slab model of the orthorhombic Pca21 HfO2 (001) surface (free-standing, 6 cation layers), polar along c, added OH⁻/H⁺ ion pairs at 1 per 26 Å² cell, anion on the positive face and cation on the negative
functional: one-shot HSE06 on r2SCAN+rVV10 orbitals and geometries
remark: not checked against measurements
surface energy (mean of both faces, relative to the crystal and free H2O at 0 K): 1.28 J/m2
energy relative to the bulk monoclinic (P21/c) phase and free H2O at 0 K: 421.2 meV per cation
energy of the crystal that it was cut from relative to the bulk monoclinic (P21/c) phase: 71.9 meV per cation

freestanding ZrO2 membrane with (001) faces and 6 cation layers, derived from the monoclinic P21/c polymorph, each face losing 1 O per 27 Å² and gaining 2 Cl for every O lost
functional: HSE06 on r2SCAN+rVV10 geometries
remark: not checked against measurements
surface energy (mean of both faces, relative to the crystal and free HCl and H2O at 0 K): 0.64 J/m2
energy relative to the bulk monoclinic (P21/c) phase and free HCl and H2O at 0 K: 178.1 meV per cation
energy change from the bare film (per O replaced by 2 Cl, taking up HCl and giving off H2O, negative if favorable): -1.405 eV
magnitude of the difference between its faces' vacuum levels: 0.00 eV
change in ionisation energy from the bare film (from the bulk band edge, mean of both faces): 0.77 eV